Simulation summary

Calculations on Mo₆NbW in Pmmm (+3.6% uniaxial strain along [100], other dimensions held) with MACE-MPA-0 (machine-learned potential) yield an energy relative to the unstrained cell of 31.98 meV/atom and a uniaxial stress, positive in tension of 16.82 GPa.
Calculations on SiGe in Pmm2 (+1.6% biaxial strain in the (001) plane) with GFN1-xTB (tight binding) yield an energy relative to the unstrained cell of 4.082 meV/atom and a mean in-plane stress, positive in tension of 1.727 GPa.
Calculations on ordered ZrSe₁.₅Te₀.₅ in Cm (+0.5% biaxial strain in the (100) plane) with r2SCAN+D3(BJ) yield an energy relative to the unstrained cell of 0.447 meV/atom and a mean in-plane stress, positive in tension of 0.597 GPa.
Calculations on ordered CdS₀.₆Se₀.₄ in R3m (-1% biaxial strain in the (0001) plane) with PBEsol yield an energy relative to the unstrained cell of 1.533 meV/atom and a mean in-plane stress, positive in tension of -0.948 GPa.
With PBEsol, we obtain for Sc2InGaSe6 in R3 (+1% biaxial strain in the (0001) plane) an energy relative to the unstrained cell of 1.488 meV/atom and a mean in-plane stress, positive in tension of 1.065 GPa.
Calculations on Ni2GeSi in Pmc21 (+3% biaxial strain in the (001) plane) with optB86b-vdW (remark: doubtful: it includes the strain energy of another functional's geometry) yield an energy relative to the unstrained cell of 7.739 meV/atom.
With PET-OMat-S (machine-learned potential), we obtain for LaRbS₂ in R3̄m (-2% biaxial strain in the (0001) plane) an energy relative to the unstrained cell of 6.464 meV/atom and a mean in-plane stress, positive in tension of -1.694 GPa.
Calculations on ordered SnS₁.₅Se₀.₅ in Pmc2₁ (+2% uniaxial strain along [010], other dimensions held) with PBE+D3(BJ) yield an energy relative to the unstrained cell of 3.241 meV/atom and a uniaxial stress, positive in tension of 2.233 GPa.